Simulation summary

We ran transition-state theory on r²SCAN+rVV10 on trimethylaluminium adsorbed on a full inhibitor layer of aniline (bound by aniline → C6H6N* + ½ H2; 2.7 per nm²), less one molecule per cell, on clean W(110) (supercell area of 1.48 nm²) (remark: not checked against measurements; with estimated vibrations) and found that its Arrhenius activation energy for molecular desorption (250 °C) is 2.09 eV, its log10 of the attempt frequency for molecular desorption in s⁻¹ at 250 °C is 19.3, its log10 of the molecular desorption rate constant in s⁻¹ at 150 °C is -5.6, its log10 of the molecular desorption rate constant in s⁻¹ at 250 °C is -0.8 and its log10 of the molecular desorption rate constant in s⁻¹ at 350 °C is 2.4.
When MoOCl4 adsorbed on a full inhibitor layer of 3-hexyne (bound by hexyne → C6H9* + ½ H2; 2.8 per nm²), less one molecule per cell, on clean TiN(100) surface (supercell area of 1.78 nm²) is calculated with transition-state theory on optB88-vdW//r²SCAN+rVV10 (remark: not checked against measurements; its electronic state is in doubt; with estimated vibrations), the Arrhenius activation energy for molecular desorption (400 °C) is 4.61 eV, the log10 of the molecular desorption rate constant in s⁻¹ at 250 °C is -25.6, the log10 of the molecular desorption rate constant in s⁻¹ at 400 °C is -15.6 and the log10 of the molecular desorption rate constant in s⁻¹ at 550 °C is -9.4.
When HfI4 adsorbed on a full inhibitor layer of (dimethylamino)trimethylsilane (bound by SiMe3(NMe2) + H* → SiC3H9* + C2H7N; 2.5 per nm²) on amorphous HfO2 with 6.7 OH/nm² (supercell area of 1.19 nm²) is calculated with transition-state theory on ωB97M-V//r²SCAN+rVV10 (remark: not checked against measurements; one patch of a glass that a learned potential made; with estimated vibrations), the Arrhenius activation energy for molecular desorption (250 °C) is 1.50 eV, the log10 of the molecular desorption rate constant in s⁻¹ at 150 °C is 0.7, the log10 of the molecular desorption rate constant in s⁻¹ at 250 °C is 4.1 and the log10 of the molecular desorption rate constant in s⁻¹ at 350 °C is 6.4.
We ran transition-state theory on HSE06-D3(BJ)//r²SCAN+rVV10 on H2 adsorbed on a full inhibitor layer of butyltrihydroxysilane (bound by Si(nBu)(OH)3 → SiC4H11O3* + H*; 2.8 per nm²) on methylated amorphous SiO2 (a model of SiOCH), with 2.8 Si-CH3 and 1.4 OH per nm² (1.45 nm² cell) (remark: r2SCAN+rVV10 missed its lab check on layers' densities and losses; one patch of a glass that a learned potential made; the slab may have a lower form) and found that its Arrhenius activation energy for molecular desorption (250 °C) is 0.02 eV, its log10 of the molecular desorption rate constant in s⁻¹ at 150 °C is 12.2, its log10 of the molecular desorption rate constant in s⁻¹ at 250 °C is 12.2, its log10 of the molecular desorption rate constant in s⁻¹ at 350 °C is 12.2 and its log10 of the molecular desorption rate constant in s⁻¹ at 450 °C is 12.2.
When bis(ethylcyclopentadienyl)ruthenium adsorbed on a full inhibitor layer of aniline (bound by aniline → C6H6N* + ½ H2; 3.3 per nm²), less one molecule per cell, on clean Ru(10-10) (supercell area of 0.92 nm²) is calculated with transition-state theory on rev-vdW-DF2//r²SCAN+rVV10 (remark: not checked against measurements; crowded by its periodic images; its electronic state is in doubt; r2SCAN+rVV10's magnetism here may be an artefact; with estimated vibrations), the Arrhenius activation energy for molecular desorption (250 °C) is 1.00 eV, the log10 of the molecular desorption rate constant in s⁻¹ at 150 °C is 6.3, the log10 of the molecular desorption rate constant in s⁻¹ at 250 °C is 8.6 and the log10 of the molecular desorption rate constant in s⁻¹ at 350 °C is 10.1.